Calculated properties

formula & symmetry & method & computed band gap E$_{g}$ of the nonmetallic spin channel [eV] \\
\hline
Tl$_{3}$NpV$_{2}$S$_{6}$ & C2/m & r2SCAN meta-GGA & 1.17 \\